clean Mo(110) surface, C atom (bonded to 3 H and N; one of 2 alike) of intact adsorbed SiH3(NMe2), adsorbed at an areal density of 0.89/nm² / r²SCAN ΔSCF on r²SCAN+rVV10 geometries (remark: its lab check passed, but had no case like this; at best metastable, as a reacted form is lower) / EB(C 1s) (EF = 0, calibrated to one experimental line): 285.51 eV
clean (11̄02) face of Al₂O₃ in the alpha phase, C atom (bonded to 3 H and C) of intact adsorbed acetic acid, adsorbed at an areal density of 0.82/nm² / HSE06 ΔSCF on r²SCAN+rVV10 geometries (remark: at best metastable, as a reacted form is lower) / C 1s core ionization energy (relative to the vacuum level of the surface with no adsorbate, calibrated using one experimental peak): 290.50 eV